Simulation summary

| compound | space group | functional | formation energy [eV/atom] |
|---|---|---|---|
| CdPo | F-43m | r2SCAN+rVV10 | -0.30 |
| MgSr3 | Pm-3m | r2SCAN meta-GGA | 0.05 |
| BaCu2S4Sn | P3121 | r2SCAN meta-GGA | -0.97 |
| CuRhZr4 | I422 | DFT (PBEsol) | -0.37 |
| Cs2F6Hf | P-3m1 | rev-vdW-DF2 | -3.58 |
| CaCu5-type Cu5Sr | - | r2SCAN meta-GGA | -0.05 |
| reedmergnerite (BNaO8Si3) | - | r2SCAN+rVV10 | -2.90 |
| Cs2O3Pb | Cmcm | r2SCAN meta-GGA | -1.35 |
| HfLi2Na2Te4 | C2/m | r2SCAN meta-GGA | -1.09 |
| F6LaNi | P-1 | r2SCAN+U | -3.15 |
| Mg2N4SrW | I-42m | r2SCAN meta-GGA | -1.06 |
| Mo3S10Ti2 | Cm | r2SCAN meta-GGA | -1.05 |
| Cu5Sb3Sn | Imm2 | DFT-LDA | 0.05 |
| Li2PdH2 | I4/mmm | HSE06 hybrid DFT | -0.50 |
| BaINSr | R-3m | r2SCAN+rVV10 | -1.32 |
| Cl2NZr2 | P-3m1 | r2SCAN meta-GGA | -1.96 |
| GeIrMo | Pnma | r2SCAN meta-GGA | -0.17 |
| AuCa2 | I4/mmm | DFT (PBEsol) | -0.52 |
| LiAg4SbO4 | P2/c | r2SCAN+rVV10 | -0.99 |
| Br3CsPb | P63/mmc | r2SCAN+rVV10 | -1.45 |
| Ag3BiMg4 | P4/mmm | r2SCAN meta-GGA | -0.14 |
| PtZnSi | P4/nmm | r2SCAN meta-GGA | -0.49 |
| YCuAl2 | Cmcm | r2SCAN meta-GGA | -0.49 |
| antiperovskite Li3OBr | Pm-3m | r2SCAN+rVV10 | -1.86 |
| Ni3Se2SnTl | R-3m | r2SCAN meta-GGA | -0.25 |
| GaGeTe | R-3m | rev-vdW-DF2 | -0.22 |
| AsCsO6W | P312 | r2SCAN meta-GGA | -1.89 |
| NaBiTi2O6 | P4mm | r2SCAN meta-GGA | -2.64 |
| cubic perovskite BeH3Na | - | r2SCAN meta-GGA | -0.12 |
| AgK2PS4 | I-4 | r2SCAN meta-GGA | -0.86 |
| Pt2S3Se | P63mc | r2SCAN+rVV10 | -0.44 |
| NNb2Si3Zr3 | P63/mcm | r2SCAN meta-GGA | -1.16 |